According to HSE06, the SH-on-Se defect in unsupported monolayer InSe (remark: depends on the cell's size; one charge is never the lowest in HSE06 (negative U); such values missed their lab check) has an acceptor ionization energy (0/−) of 1.48 eV, a (0/−) defect level below the bottom of the conduction band of 0.78 eV and an ε(0/-1) vs. vacuum of -4.95 eV.
At the r2SCAN+rVV10+SOC level, Mn_Se point defect in suspended monolayer 2H-WSe$_{2}$ (remark: such values missed their lab check) shows a (+/0) defect level above the top of the valence band of -0.33 eV, a donor ionization energy (+/0) of 1.74 eV, an ε(+1/0) vs. vacuum of -5.42 eV, an acceptor ionization energy (0/−) of 1.46 eV, a (0/−) defect level below the bottom of the conduction band of -0.05 eV and an ε(0/-1) vs. vacuum of -3.63 eV.
At the r2SCAN with HSE06 band edges level, the P$_{O}$ defect in orthorhombic HfO$_{2}$ (Pca2$_{1}$) (Wyckoff 4a site, coordinated by 3 Hf and 1 O, mean neighbour distance 2.21 Å) (remark: a charge may not be stable; the host's gap may be too narrow; this method missed its lab check) shows a (+/0) defect level above the top of the valence band of 3.19 eV, a donor ionization energy (+/0) of 2.89 eV, an acceptor ionization energy (0/−) of 3.27 eV and a (0/−) defect level below the bottom of the conduction band of 2.82 eV.
According to rev-vdW-DF2, an adatom of H on free-standing puckered monolayer SnS (remark: one charge is never the lowest in HSE06 (negative U); such values missed their lab check) has a (+/0) defect level above the top of the valence band of 1.01 eV, a donor ionization energy (+/0) of 0.50 eV, an ε(+1/0) vs. vacuum of -3.78 eV, an acceptor ionization energy (0/−) of 0.84 eV, a (0/−) defect level below the bottom of the conduction band of 0.66 eV and an ε(0/-1) vs. vacuum of -3.95 eV.
At the DD-RSH-CAM level, the Ru$_{i}$ defect in sinoite (Si$_{2}$ON$_{2}$) (remark: a lower state may be missing; less sure for a partly filled d or f shell; a charge may not be stable; the carriers may be the host's own; the host's gap may be too wide; this method missed its lab check) shows a (3+/2+) defect level above the top of the valence band of 0.23 eV and a (3+/2+) defect level below the bottom of the conduction band of 7.88 eV.
According to dielectric-dependent range-separated hybrid r2SCAN, substitutional Si on the N site (Si_N) in freestanding monolayer h-BN (remark: such values missed their lab check) has a (+/0) defect level above the top of the valence band of 1.27 eV, an ε(+1/0) vs. vacuum of -6.58 eV, an acceptor ionization energy (0/−) of 4.53 eV and an ε(0/-1) vs. vacuum of -3.32 eV.
According to HSE06, C_N in free-standing monolayer β-ZrNCl (remark: such values missed their lab check) has a (2+/+) defect level above the top of the valence band of 0.73 eV, a (2+/+) defect level below the bottom of the conduction band of 2.16 eV, an ε(+2/+1) vs. vacuum of -6.70 eV, a (+/−) defect level above the top of the valence band of 1.47 eV, a (+/−) defect level below the bottom of the conduction band of 1.42 eV and an ε(+1/-1) vs. vacuum of -5.96 eV.
At the HSE06 level, the C$_{O}$ defect in cuprite (Cu$_{2}$O) (remark: spin-orbit coupling matters here, and is left out; a charge may not be stable) shows a (+/0) defect level above the top of the valence band of 0.03 eV and a donor ionization energy (+/0) of 2.01 eV.
According to DD-RSH-CAM, the N$_{i}$ defect in rock-salt MgO (remark: a lower state may be missing; the host's gap may be too wide; this method missed its lab check) has a (+/0) defect level above the top of the valence band of 3.79 eV, a donor ionization energy (+/0) of 4.73 eV, an acceptor ionization energy (0/−) of 5.32 eV and a (0/−) defect level below the bottom of the conduction band of 3.20 eV.
According to r2SCAN+rVV10+SOC, Pt-substitutional Nb in freestanding ML 1T-PtSe$_{2}$ (remark: such values missed their lab check) has a (+/0) defect level above the top of the valence band of 0.45 eV, a donor ionization energy (+/0) of 0.95 eV, an ε(+1/0) vs. vacuum of -5.30 eV, an acceptor ionization energy (0/−) of 1.52 eV, a (0/−) defect level below the bottom of the conduction band of -0.12 eV and an ε(0/-1) vs. vacuum of -4.23 eV.
According to r2SCAN, B on Si's site next to a vacancy of Si in 4H-SiC (P63mc) (on the hexagonal site of Si and the hexagonal site of Si, net spin 3 μB at charge -2 and 2 μB at charge -3, in a metastable form at charge -3) (remark: the spin is unsure; the pair isn't bound at some charges; this method missed its lab check) has a (2−/3−) defect level above the top of the valence band of 2.35 eV and a (2−/3−) defect level below the bottom of the conduction band of 0.26 eV.
At the r2SCAN with HSE06 band edges + a hydrogenic model with r2SCAN's band mass level, the Mg$_{i}$ defect in zinc-blende CdS (remark: a lower state may be missing) shows a (2+/+) defect level above the top of the valence band of 2.00 eV, a (2+/+) defect level below the bottom of the conduction band of 0.11 eV, a (+/0) defect level above the top of the valence band of 2.08 eV and a donor ionization energy (+/0) of 0.03 eV.
According to r2SCAN+rVV10+SOC, P_Mo point defect in suspended monolayer 2H-MoTe$_{2}$ (remark: such values missed their lab check) has a (−/2−) defect level above the top of the valence band of 1.60 eV, a (−/2−) defect level below the bottom of the conduction band of -0.57 eV and an ε(-1/-2) vs. vacuum of -3.34 eV.
At the HSE06 level, the Sr$_{La}$ defect in A-type La$_{2}$O$_{3}$ (remark: r2SCAN misplaces the host's 4f levels; the host's gap may be too narrow; not checked against measurements) shows a (+/−) defect level above the top of the valence band of 1.02 eV and a (+/−) defect level below the bottom of the conduction band of 4.26 eV.
At the r2SCAN+rVV10+SOC level, in-plane F_S + V_S pair in a suspended 2H-MoS$_{2}$ monolayer (remark: such values missed their lab check) shows a (+/0) defect level above the top of the valence band of 0.57 eV, a donor ionization energy (+/0) of 1.16 eV, an ε(+1/0) vs. vacuum of -5.55 eV, an acceptor ionization energy (0/−) of 1.66 eV, a (0/−) defect level below the bottom of the conduction band of 0.07 eV and an ε(0/-1) vs. vacuum of -4.46 eV.
At the HSE06 level, the C$_{Se}$ defect in alpha-As$_{2}$Se$_{3}$ (site 4e (2 × As, mean bond length 2.41 Å)) (remark: a lower state may be missing) shows a (0/2−) defect level above the top of the valence band of 1.69 eV and a (0/2−) defect level below the bottom of the conduction band of 0.37 eV.